{"formula": "MoSeTe", "sg": "P63mc", "case": "Cl substituting for Se, under +1% of biaxial strain in the (0001) plane, 1 in 8", "xc": "r2SCAN", "remark": "doubtful: it includes the strain energy of another functional's geometry", "substitution energy [eV]": 0.67}